Computed values

tetragonal K3MnH5 [I4/mcm], neutral interstitial Mn (Mn(i)), 36-atom host supercell
functional: LAK
remark: not the ground state
M_tot per cell: 21 μB
highest spin moment of any atom: 4.306 μB

orthorhombic NbRuP [Pnma], (001) surface plane, thickness t = 3.6 Å
functional: HSE06
remark: doubtful: it includes the strain energy of another functional's geometry
surface energy per unit area: 2.69 J/m²

trigonal Au4Ga3Sn3 [P3m1]
functional: SCAN+rVV10
average DOS within approximately ±0.4 eV of the Fermi level: 0.324 states/eV per atom

tetragonal Nb2PdSi2 [P4/mbm], (100) surface plane, thickness t = 12.8 Å
functional: HSE06
calculated electronic band gap: 0.00 eV

hexagonal RbVBr3 [P6_3/mmc], neutral Rb vacancy defect (Va(Rb)), 30-atom host supercell
functional: PBEsol+U
M_tot per cell: 17 μB
highest spin moment of any atom: 2.484 μB

Sc2Pd2Pb [P4/mbm], neutral N interstitial, 30-atom cell
functional: MS-PBEl
average DOS within approximately ±0.4 eV of the Fermi level: 0.505 states/eV per atom

tetragonal Hf4NbN5 [I4/m], (001) surface plane, thickness t = 9.0 Å
functional: GAM
average DOS within approximately ±0.2 eV of the Fermi level: 0.409 states/eV per atom

monoclinic RbSO2H [C2/m], Ra-for-Rb substitution (Ra(Rb)) (5-fold site), 1 of 8 replaced
functional: TASK
M_tot per cell: 1.003 μB
highest spin moment of any atom: 0.353 μB

tetragonal Sr3Mg2 [P4/mmm], (101) surface plane, thickness t = 12.3 Å
functional: BLYP
remark: doubtful
average DOS within approximately ±0.2 eV of the Fermi level: 1.011 states/eV per atom

ZrPd12Bi3 [P4/mmm], neutral O interstitial, 32-atom cell
functional: HSE06
average DOS within approximately ±0.4 eV of the Fermi level: 0.378 states/eV per atom

orthorhombic thallium triiodide [Pnma], (001) surface plane, thickness t = 14.4 Å
functional: HSE06
average nearest-neighbor distance: 3.048 Å
film thickness (nucleus to nucleus): 14.72 Å
minimum interatomic distance: 2.790 Å

delta-tungsten mononitride [P-6m2]
functional: HSE06
average DOS within approximately ±0.4 eV of the Fermi level: 0.427 states/eV per atom

tetragonal RuRhCo [I4mm], (100) surface plane, thickness t = 9.2 Å
functional: r2SCAN
remark: doubtful
vacuum work function: 4.52 eV

tetragonal Ca2HFBr2 [P-4m2]
functional: r²SCAN+D3(BJ)
lattice constant a: 3.844 Å
ρ_calc: 3.674 g cm⁻³
average nearest-neighbor distance: 2.554 Å
Br–neighbour distance averaged over the 8 closest atoms: 3.144 Å

tetragonal Ta2Mo [I4/mmm], (110) surface plane, thickness t = 11.3 Å
functional: HSE06
remark: doubtful: it includes the strain energy of another functional's geometry
surface energy per unit area: 2.76 J/m²

orthorhombic CaPd2Sn [Pna2_1], (100) surface plane, thickness t = 11.2 Å
functional: r2SCAN
average DOS within approximately ±0.2 eV of the Fermi level: 0.536 states/eV per atom

orthorhombic InGaSe2 [Imm2], two-dimensional (2D) nanosheet, 1 layer thick
functional: HSE06+D3
CBM depth below vacuum: 3.82 eV

Ti6CuGa2 [P-62m]
functional: BEEF-vdW
volume: 16.3 Å^3/atom

trigonal Nb6FeAs2 [P31m], neutral Nb vacancy defect (Vac(Nb)) (12-fold site), relative to the pure elements, supercell of 27 atoms
functional: AM05
remark: doubtful: it includes the strain energy of another functional's geometry
ΔE_f: 2.61 eV

hexagonal ZrCuSn [P6_3mc], neutral Zr vacancy defect (Vac(Zr)), relative to the pure elements, supercell of 36 atoms
functional: vdW-DF3-opt2
remark: doubtful: it includes the strain energy of another functional's geometry
ΔE_f: 1.46 eV

chalcopyrite zinc tin phosphide, Ag-for-Sn substitution (Ag(Sn)), 1 of 8 replaced
functional: r2SCAN
lattice constant a: 5.645 Å
c: 11.20 Å
average nearest-neighbor distance at the 4-coordinate dopant site: 2.456 Å
relative change in volume per atom: -1.177 %

WCrO4 [Cmmm]
functional: PBEsol
remark: not the ground state
total magnetic moment per atom: 0.53 μ_B/atom

Y4Ga3Al [Pmm2], neutral Y vacancy (next to 2 Al and 5 Ga), 32-atom cell, from the pure elements
functional: r2SCAN
ΔE_f: 3.56 eV

monoclinic WMoS3Se [Pm], two-dimensional (2D) nanosheet, 1 layer thick
functional: MACE-MPA-0+D3(BJ) (machine-learned potential)
energy of cleavage: 0.51 J/m²

Ti4Ta4W3 [C2/m], (110) surface, 8.9 Å film
functional: HSE06
vacuum work function: 4.35 eV

orthorhombic Fe4Co3PtNi2 [Amm2]
functional: HSE06
remark: doubtful: it includes the strain energy of another functional's geometry
formation energy: -0.17 eV/atom

tetragonal HfTi5C3N3 [P4mm], neutral Hf vacancy defect (Vac(Hf)), 48-atom host supercell
functional: v2-sregTM
average DOS within approximately ±0.4 eV of the Fermi level: 0.272 states/eV per atom

HfNbN2 [P-6m2], B substituting for N (next to 3 Hf and 3 Nb), 1 in 24
functional: r²SCAN+SOC
remark: doubtful: it includes the strain energy of another functional's geometry
substitution energy: 2.10 eV

Ba2Mg2Ga [C2/c], (001) surface, 11.2 Å film
functional: r²SCAN+D3(BJ)
calculated electronic band gap: 0.00 eV

ZnInGa, (001) surface slab, thickness: approx. 12 Å, indexing: ordered cell, substitution: Cd for outermost Ga
functional: HSE03
remark: doubtful
average DOS within approximately ±0.2 eV of the Fermi level: 0.388 states/eV per atom

orthorhombic MgLa2Ir3Ge4 [C222], Sb-for-Ge substitution (Sb(Ge)) (site 1 of 3), 1 of 12 replaced
functional: r²SCAN+SOC
average DOS within approximately ±0.4 eV of the Fermi level: 0.520 states/eV per atom

monoclinic HfZr2TaSe8 [P2/m], neutral Hf-on-Zr antisite (Hf(Zr)) (site 2 of 2), 24-atom host supercell
functional: HSE06
average DOS within approximately ±0.4 eV of the Fermi level: 0.241 states/eV per atom